DFT results

When the Langmuir–Hinshelwood step cyclo[C(CH2CH3)(O)CHCHCHCH](a) + O(a) → cyclo[C(CH2CH3)(O)CHCCHCH](a) + OH(a) over Ir(100) is calculated with r2SCAN+rVV10//rev-vdW-DF2 (remark: the same calculation in rev-vdW-DF2 missed its lab check; the barrier may be too low, as DFT didn't follow the whole path), the transition-state energy relative to the separately adsorbed reactants is 1.38 eV. We ran PBEsol on Pca2₁ ZrO2 with 3.12% Sc on cation sites and 1.56% Cl on anion sites (stress-free, one quasi-random Zr31ScO63Cl cell, uniform polarization reversal through the tetragonal structure) (remark: not checked against measurements) and found that its ferroelectric switching barrier is 51.5 meV per formula unit, its energy of the polarization-reversed state with respect to the starting state, for a fixed dopant arrangement is 8.6 meV per formula unit and its c-axis spontaneous polarization, half the polarization change on switching is 53.6 μC/cm2. We ran rev-vdW-DF2 on the band of the C-C stretch of CH bonded to two C and Hf (one mode per cell) at the reacting site before the step O-H* + (O)2Hf(C5H5)(NMe2)* → (O)3Hf(C5H5)* + HNMe2 (earlier: HfCp(NMe2)3 binds at O-H and loses NMe2 as HNMe2, then the grafted group loses NMe2 as HNMe2 to another O-H) on amorphous SiO2 surface model (OH coverage = 4.1 nm⁻²) (1.5 nm² cell) (remark: not checked against measurements; one small patch, and a learned potential made the glass) and found that its per-cell infrared absorption intensity for light polarized normal to the surface is 0.0 km/mol. We ran B2GP-PLYP-D3(BJ)//ωB97X-D3(BJ) on gaseous ZrF4(NCMe) (name: (acetonitrile)tetrafluorozirconium) (remark: not checked against measurements; the ion may have a lower form) and found that its adiabatic EA (anion rearranges during geometry optimization) is 0.62 eV. When a Mg atom (in C5H5Mg; bonded to 5 C, and to 2 Si of the surface) of the adsorbed product of the step MgCp2 → Mg(C5H5)* + C5H5* on bare Si(100), with buckled dimers (p(2×2)) (coverage 0.85 per nm²) is calculated with PBEsol ΔSCF on r2SCAN+rVV10 geometries (remark: its lab check passed, but had no case like this; its calibration, in a metal, may not carry over; the product may have lower forms), the Mg 2p3/2 binding energy (referenced to the vacuum level of the adsorbate-free surface, calibrated to one measured line) is 54.97 eV. We ran HSE06 on F on O's site next to Sc on Zr's site in monoclinic ZrO2 (P21/c) (charge +1, spin 1/2, on the O site with 3 Zr at a mean 2.09 Å, about C1 symmetry, nucleus: O with 3 Zr at 2.05 to 2.17 Å, 2.74 Å from the atom with the most spin) and found that its ¹⁷O isotropic hyperfine coupling constant is -6.02 MHz, its electron–nuclear dipolar coupling constant T for ¹⁷O (A∥ = A_iso + 2T) is -6.97 MHz, its ¹⁷O quadrupolar coupling constant C_Q is 0.73 MHz, its EFG asymmetry (V_xx − V_yy)/V_zz is 0.48, its net spin within the atom's Voronoi cell is 0.039 electrons and its atomic s spin population ρ_s (PAW sphere) is 0.001 electrons. When a Ga atom (neighbours O at 1.82, 1.87 and 1.89 Å; H at 1.58 Å; nearest metal Zn at 2.86 Å; 1.58 Å from the defect) at an O vacancy with one H 2.0 Å away (charge 0; as H on metal; the missing O was bonded to 2 Ga and 1 Zn; the metals nearest to the vacant site are Ga at 1.6 Å, Zn at 2.1 Å, Ga at 2.3 Å, Ga at 3.1 Å and Zn at 3.1 Å) in amorphous 1:2:1 indium-gallium-zinc oxide is calculated with r2SCAN (remark: a learned potential made the glass; this form is never the stable one in HSE06), the s contribution to the local spin moment in the PAW sphere is 0.003 electrons, the p spin population ρ_p inside the atom's PAW sphere is 0.009 electrons and the d-orbital spin population in the atom's PAW sphere is 0.001 electrons. We ran HISS on an interstitial hydrogen atom in zinc telluride (net spin 1 μB at charge 0 and 0 μB at charge -1) (remark: one charge is never the lowest (negative U); this method missed its lab check) and found that its trap level E_t − E_v (0/−) is 0.85 eV and its trap depth E_c − E_t (0/−) is 1.77 eV. We ran RPBE on rescaled r2SCAN geometries on the Si-H pair (Si on Ru's site and interstitial H) in Ru (P63/mmc) (96-site supercell, 4.46 Å apart, sharing 1 host neighbour, H beside 6 Ru) (remark: not checked against measurements) and found that its binding energy E_b (positive values indicate an attractive interaction) is 0.004 eV. When the reaction Se-Se + H2 → Se-H + H-Se of one molecule with one Se-Se bond in GeSe2 in non-crystalline form (at one 2.35 Å bond picked as typical, with the attacked Se bonded to 1 Se and 1 Ge, and the leaving Se to 1 Se and 1 Ge at an angle of 94° to the bond) is calculated with r2SCAN on r2SCAN+rVV10 geometries (remark: the same calculation in r2SCAN+rVV10 missed its lab check on reaction energies; a learned potential made the glass), the reaction energy ΔE referenced to the isolated molecule and the bare glass, negative if favorable is -0.02 eV. When vacancy-mediated migration of nickel in rhodium aluminide (Pm-3m) (on Al's site, paired with a vacancy of Al) is calculated with PBEsol on r2SCAN geometries (remark: the same calculation in r2SCAN missed its lab check), the E_a for diffusion at constant c_v is 3.05 eV. We ran r2SCAN on gadolinium-doped GaN, hexagonal BN-like polymorph with planarity enforced, 33.3% cation-site doping (clamped to the wurtzite phase's (0001) plane at -3% biaxial strain, one quasi-random Ga32Gd16N48 cell) (remark: not checked against measurements) and found that its unit-cell edge length a is 3.311 Å and its unit-cell dimension along the c axis is 6.040 Å. We ran DD-PBE0 on HSE06 geometries on Ti on Mg's site next to interstitial H in MgO (Fm-3m) (charge -1, spin 1, about C3v symmetry, nucleus: O with 6 Mg at 2.07 to 2.13 Å, 4.72 Å from the atom with the most spin, mean of 6 alike) and found that its ¹⁷O isotropic hyperfine coupling constant is -0.25 MHz, its electron–nuclear dipolar coupling constant T for ¹⁷O (A∥ = A_iso + 2T) is -0.12 MHz, its ¹⁷O quadrupolar coupling constant C_Q is 0.63 MHz and its net spin within the atom's Voronoi cell is 0.001 electrons. We ran HSE06-D3(BJ)//r2SCAN+rVV10 on the reaction O-Ga(NMe2)2* + H2O → O-Ga(NMe2)(OH)* + HNMe2 (co-reactant's ligand exchange; following O-H* + Ga(NMe2)3 → O-Ga(NMe2)2* + HNMe2; the grafted Ga is bonded to one O and one OH of the surface) on hydroxylated beta-Ga2O3 (010) surface with 5.8 terminal and 5.8 bridging OH groups per square nanometre (1.37 nm² cell) (remark: not checked against measurements; other bonds change too) and found that its energy of the separated products relative to the separated reactants is -0.03 eV and its desorption energy of the volatile product is 0.71 eV. We ran HSE06 on aluminum-site magnesium next to oxygen-site nitrogen in α-alumina (charge -1, spin 1/2, about C1 symmetry, nucleus: O with 4 Al at 1.85 to 1.98 Å, 2.63 Å from the atom with the most spin) and found that its p contribution to the site's PAW-sphere spin magnetisation is 0.025 electrons. When the gas-phase protolysis Pt(CH3)CpI2 + HI → PtCpI3 + CH4 is calculated with ωB97M-V//ωB97X-D3(BJ) (remark: this method missed its lab check on activation energies), the activation enthalpy ΔH‡ at 298 K for the singlet pathway from isolated reactants is 142.3 kJ/mol.